Calculated properties

compound	space group	functional	K_0 [GPa]
Mo3Te4	R-3	r2SCAN	37
ZrTi2In5	I4/mmm	r2SCAN	92
Zn2SnS4	P-42m	r2SCAN	50
Cr4ZnC2P	P-6m2	r2SCAN	122
KCr(C2O4)2·2H2O	C2/m	r2SCAN+U	22
Ti3Ni4Si4	Immm	r2SCAN	188
LaRuCu	Imma	r2SCAN	117
La5BiAs4	I4/mmm	r2SCAN+rVV10	66
AgPd2Se3	P-3m1	r2SCAN	62
ErAgTe2	P-42_1m	r2SCAN+rVV10	50
Ca6Au3Ge5	Cm	r2SCAN	60
NaAc(CO3)2	Pmc21	r2SCAN	70
K3NO4	Pnma	r2SCAN	42
Cs2LiRuBr6	P-3m1	r2SCAN+rVV10	18
Mg3MnSe4	Pmn2_1	r2SCAN+rVV10	52
YAg3P2S8	C2/c	r2SCAN	40